Calculations on Vac_Cu× in CuO (space group P4_2/mmc) (32-atom simulation cell, +1.5% equibiaxial strain parallel to (001)) with WC yield a density of states within about 0.4 eV of the Fermi level of 0.520 states/eV per atom.

With DFT (PBEsol), we obtain for Zr_Sc (14-fold site) in Sc3Mg5 (space group Cmmm) (site fraction 1/12) a density of states within about 0.4 eV of the Fermi level of 0.869 states/eV per atom.

Calculations on Vac_Sn× in SnAgMg (space group I4/mmm) (30 atoms per supercell) with hybrid DFT (HSE06) yield a density of states within about 0.4 eV of the Fermi level of 0.327 states/eV per atom.

Calculations on a neutral Hf vacancy (site 3 of 3) in Hf5TaRu6 (space group Immm) (24-atom cell) with DFT (r2SCAN) yield a density of states within about 0.4 eV of the Fermi level of 0.238 states/eV per atom.

Calculations on Ag4Ti (space group Immm) with DFT (r2SCAN) yield a density of states within about 0.4 eV of the Fermi level of 0.537 states/eV per atom, a shear modulus (Hill average) of 37.77 GPa, a Young's modulus (Hill average) of 102.0 GPa, a Poisson's ratio (Hill average) of 0.350, a longitudinal speed of sound in a polycrystal of 4.180 km/s and a transverse speed of sound in a polycrystal of 2.006 km/s.

With hybrid DFT (HSE06), we obtain for a neutral V vacancy in ZrVSe4 (space group P21) (24-atom cell) a density of states within about 0.4 eV of the Fermi level of 0.272 states/eV per atom, a spin polarisation near the Fermi level of 6.74 %, a net spin moment of the cell of 1.249 μB and a largest spin moment on one atom of 1.643 μB.

With DFT (r2SCAN), we obtain for GaPd14V (space group P4/mmm) a density of states within about 0.4 eV of the Fermi level of 1.058 states/eV per atom.

Calculations on a neutral Cu vacancy (site 3 of 3) in YZr2Cu9 (space group R-3m) (36-atom cell) with hybrid DFT (HSE06) (remark: doubtful: the average over energy may be far from the value at the Fermi level itself, and can even change the other way) yield a density of states within about 0.4 eV of the Fermi level of 0.510 states/eV per atom.